## amorphous In-Ga oxide (In:Ga = 2:1), In atom (bonded to 5 O; 3.53 Å from the defect) at an O vacancy (charge +2; the missing O was bonded to 1 In and 2 Ga; nearest metals Ga at 2.1 Å, Ga at 2.2 Å, In at 2.3 Å, Ga at 3.2 Å and In at 3.5 Å)
DFT (r2SCAN) results
remark: such values missed their lab check, which had only other elements; a learned potential made the glass
quadrupole coupling C_Q of ¹¹⁵In: 301 MHz
field-gradient asymmetry η: 0.32